Within LDA, monoclinic GaAlGe<sub>2</sub>O<sub>7</sub> (Cc) (remark: doubtful: it includes the strain energy of another functional's geometry) is found to have an E<sub>mix</sub> (ref. Al<sub>2</sub>Ge<sub>2</sub>O<sub>7</sub> and Ga<sub>2</sub>Ge<sub>2</sub>O<sub>7</sub>, both C2/c) of 0.367 meV per atom. Within HSE06, triclinic ordered Al<sub>1.5</sub>Ga<sub>0.5</sub>Ge<sub>2</sub>O<sub>7</sub> (P1) (remark: doubtful: it includes the strain energy of another functional's geometry) is found to have an E<sub>mix</sub> (ref. Al<sub>2</sub>Ge<sub>2</sub>O<sub>7</sub> and Ga<sub>2</sub>Ge<sub>2</sub>O<sub>7</sub>, both C2/c) of 1.465 meV per atom.